Simulation summary

rev-vdW-DF2 predicts that H at a subsurface interstitial site of Pd(111) (the most weakly bound atom of an adsorbed layer of 10.1 H atoms/nm² (6 per cell), with the others left on the surface, most stable site up to 2.15 Å deep) has a lowest of the three vibrational frequencies of H (host atoms fixed) of 470 cm⁻¹, a H vibrational frequency (second highest of three modes, frozen lattice) of 618 cm⁻¹ and a highest of the three vibrational frequencies of H (host atoms fixed) of 632 cm⁻¹.